r2SCAN+rVV10 run on pristine TiN(100), reaction RuCpEt(CO)2 → Ru(C5H5)(CO)2* + Et* (RuCpEt(CO)2 = dicarbonyl(cyclopentadienyl)(ethyl)ruthenium) at a full inhibitor layer of butanethiol (bound by BuSH → C4H9S* + ½ H2; 5.6 per nm²), A = 1.78 nm² per cell (remark: not checked against measurements; from a constrained structure, not a true saddle; the reference layer relaxed to a lower form) finished: transition-state energy (relative to the separated reactants) = 5.17 eV, shift of the transition-state energy by the inhibitor (inhibited less uninhibited surface, each at its best site) = 5.50 eV
transition-state theory on rev-vdW-DF2//r2SCAN+rVV10 run on amorphous SiO2 with 4.1 OH per nm², bis(1-dimethylamino-2-propoxo)copper adsorbed on a full inhibitor layer of (dimethylamino)trimethylsilane (bound by SiMe3(NMe2) + H* → SiC3H9* + C2H7N; 2.8 per nm²), less one molecule per cell,, 1.45 nm² cell, gas at 10 Pa (remark: not checked against measurements; one patch of a glass that a learned potential made; the slab has a lower form; with estimated vibrations) finished: log10 of the equilibrium fractional coverage by the intact molecule, ignoring reactions (250 °C) = -6.7
transition-state theory on rev-vdW-DF2//r2SCAN+rVV10 run on amorphous HfO2 with 6.7 OH per nm², reaction O-H* + Hf(NMe2)4 → O-Hf(NMe2)3* + HNMe2 (Hf(NMe2)4 = tetrakis(dimethylamido)hafnium) at a full inhibitor layer of (3-aminopropyl)triethoxysilane (bound by APTES + H* → SiC7H18NO2* + C2H6O; 1.7 per nm²), less one molecule per cell,, 1.19 nm² cell, gas at 10 Pa (remark: not checked against measurements; one patch of a glass that a learned potential made; the reference layer relaxed to a lower form; with estimated vibrations) finished: Arrhenius activation energy of the reaction from the adsorbed state (250 °C) = 0.34 eV, log10 of the rate constant of the reaction from the adsorbed state in s⁻¹ (250 °C) = 9.8, log10 of the reverse rate constant in s⁻¹ (250 °C) = 8.8, log10 of the reaction probability per collision (250 °C) = -1.2
r2SCAN+rVV10 run on bare Ru(0001), reaction NiCp2 → C10H9Ni* + H* (by C-H scission; NiCp2 = bis(cyclopentadienyl)nickel) at a full inhibitor layer of (dimethylamino)trimethylsilane (bound by SiMe3(NMe2) → SiC5H14N* + ½ H2; 1.9 per nm²), less one molecule per cell,, 1.57 nm² cell finished: Bader charge of the reacting Ru atom at the transition state = 0.11 e, Bader charge of the reacting C atom at the transition state = -0.27 e, Bader charge of the reacting H atom at the transition state = -0.06 e
rev-vdW-DF2//r2SCAN+rVV10 run on clean Cu(111), reaction [C2H3O2]* + CoCp(CO)2 → [C2H3O2]Co(C5H5)(CO)* + CO (CoCp(CO)2 = dicarbonyl(cyclopentadienyl)cobalt) at a full inhibitor layer of acetic acid (bound by AcOH → C2H3O2* + ½ H2; 6.7 per nm²), A = 1.48 nm² per cell (remark: not checked against measurements; its electronic state is in doubt) finished: transition-state energy (relative to the separated reactants) = 1.43 eV, activation barrier (from the adsorbed state) = 1.81 eV
transition-state theory on rev-vdW-DF2//r2SCAN+rVV10 run on clean W(110), reaction MoF6 → MoF5* + F* at a full inhibitor layer of aniline (bound by aniline → C6H6N* + ½ H2; 2.7 per nm²), 10 Pa gas pressure, 1.48 nm² cell (remark: not checked against measurements; from a constrained structure, not a true saddle; the product can fall back, so it assumes a further step that takes 1 s; with estimated vibrations) finished: log10 of the net rate per site in s⁻¹, ignoring competing reactions (250 °C) = 1.3, log10 of the net rate per site in s⁻¹, ignoring competing reactions (400 °C) = 0.9, log10 of the net rate per site in s⁻¹, ignoring competing reactions (550 °C) = -1.1
transition-state theory on optB88-vdW//r2SCAN+rVV10 run on amorphous MoO3 with 4.1 OH per nm² (a model of molybdenum's native oxide), carrying the product of O-H* + Mo(NMe2)4 → O-Mo(NMe2)3* + HNMe2, reaction Mo(NMe2)3* + H2 → MoH(NMe2)2* + HNMe2, 1.46 nm² cell, gas at 10 Pa (remark: not checked against measurements; a spin crossing wasn't calculated; includes a rearrangement of the surface; its electronic state is in doubt; one patch of a glass that a learned potential made; the precursor's own reaction is doubtful) finished: Arrhenius activation energy of the reaction from the adsorbed state (250 °C) = 1.01 eV, log10 of the rate constant of the reaction from the adsorbed state in s⁻¹ (250 °C) = 2.6